BaPt3Ni2 (P6/mmm), neutral vacant barium site, pure-element reservoirs, 36-atom supercell; r²SCAN; defect formation enthalpy ΔHf: 4.58 eV
Cs2RuCl5Br (I4mm), neutral Br vacancy, 36-atom cell, from the pure elements; DFT-LDA (remark: doubtful: it includes the strain energy of another functional's geometry); defect formation enthalpy ΔHf: 1.84 eV
Cs2NbSBr5 (I4mm), neutral vacant cesium site, pure-element reservoirs, 36-atom supercell; r²SCAN+D3(BJ)-ATM; defect formation enthalpy ΔHf: 5.39 eV
TaNi (P4/mmm), neutral vacant nickel site, supercell size: 32 atoms, chemical potential limit: Ni-rich; HSE (remark: doubtful: it includes the strain energy of another functional's geometry); defect formation enthalpy ΔHf: 2.20 eV
WMoS3Se, neutral vacant selenium site in a sheet, pure-element reservoirs, 36-atom supercell; r²SCAN; defect formation enthalpy ΔHf: 2.64 eV
KZnSb (P-6m2), neutral vacant potassium site, pure-element reservoirs, 24-atom supercell; vdW-DF (remark: doubtful); defect formation enthalpy ΔHf: 2.30 eV
Nb6RuAu (Pm-3), neutral vacant ruthenium site, pure-element reservoirs, 32-atom supercell; HSE (remark: doubtful: it includes the strain energy of another functional's geometry); defect formation enthalpy ΔHf: 5.08 eV
WMn2Si (P4/mmm), neutral vacant silicon site, pure-element reservoirs, 32-atom supercell; GGA-PBEsol (remark: doubtful); defect formation enthalpy ΔHf: 4.34 eV
Ag2CdSnS2Se2 (C2), neutral Ag vacancy, 32-atom cell, from the pure elements; GGA-PBEsol; defect formation enthalpy ΔHf: 0.74 eV
Sr2IrGe (Amm2), neutral vacant iridium site, pure-element reservoirs, 32-atom supercell; GGA-PBEsol; defect formation enthalpy ΔHf: 0.67 eV
RuCu5 (C2/m), neutral C interstitial, 30-atom cell, Ru-rich; GGA-PBEsol; defect formation enthalpy ΔHf: 1.30 eV
Ga3Al5As8 (Pmm2), neutral vacant arsenic site (site 5 of 6), pure-element reservoirs, 64-atom supercell; r²SCAN; defect formation enthalpy ΔHf: 4.23 eV